First-principles data

## Be₂PH (Pm)
r2SCAN results
distance to the next valence band: 0.03 eV